Computed values

1. AuAl2 (gold dialuminide) (Fm-3m), one S atom captured by the Al monovacancy: r2SCAN meta-GGA (remark: not checked against measurements; the lowest interstitial has a host atom off its site, which may take a high barrier to reach; in the undisturbed crystal it would dissolve less, bind to vacancies more strongly and perhaps move faster) base-10 logarithm of the number of vacancies per host atom needed to bind half of the sulfur atoms at 100 °C -26.7, base-10 logarithm of the number of vacancies per host atom needed to bind half of the sulfur atoms at 400 °C -14.8, base-10 logarithm of the number of vacancies per host atom needed to bind half of the sulfur atoms at 800 °C -9.3
2. TiC (titanium(IV) carbide) (Fm-3m), one S atom captured by the Ti monovacancy: RPBE on rescaled r2SCAN geometries (remark: not checked against measurements; the lowest interstitial has a host atom off its site, which may take a high barrier to reach; in the undisturbed crystal it would dissolve less, bind to vacancies much more strongly and perhaps move faster; the lone vacancy reconstructs, with host C displaced off the lattice sites) base-10 logarithm of the number of vacancies per host atom needed to bind half of the sulfur atoms at 100 °C -41.6, base-10 logarithm of the number of vacancies per host atom needed to bind half of the sulfur atoms at 400 °C -22.7, base-10 logarithm of the number of vacancies per host atom needed to bind half of the sulfur atoms at 800 °C -13.9
3. RhSi (rhodium monosilicide) (Pnma), one S atom captured by the Rh monovacancy: PBEsol on rescaled r2SCAN geometries (remark: not checked against measurements) base-10 logarithm of the number of vacancies per host atom needed to bind half of the sulfur atoms at 100 °C -49.1, base-10 logarithm of the number of vacancies per host atom needed to bind half of the sulfur atoms at 400 °C -27.5, base-10 logarithm of the number of vacancies per host atom needed to bind half of the sulfur atoms at 800 °C -17.6
4. IrSi (Pnma), S trapped at a vacancy of Si: RPBE on rescaled r2SCAN geometries (remark: not checked against measurements) base-10 logarithm of the number of vacancies per host atom needed to bind half of the sulfur atoms at 100 °C -56.6, base-10 logarithm of the number of vacancies per host atom needed to bind half of the sulfur atoms at 400 °C -31.8, base-10 logarithm of the number of vacancies per host atom needed to bind half of the sulfur atoms at 800 °C -20.3
5. ScAl intermetallic (Pm-3m), one S atom captured by the Sc monovacancy: RPBE on rescaled r2SCAN geometries (remark: not checked against measurements) base-10 logarithm of the number of vacancies per host atom needed to bind half of the sulfur atoms at 100 °C -8.4, base-10 logarithm of the number of vacancies per host atom needed to bind half of the sulfur atoms at 400 °C -5.3, base-10 logarithm of the number of vacancies per host atom needed to bind half of the sulfur atoms at 800 °C -3.9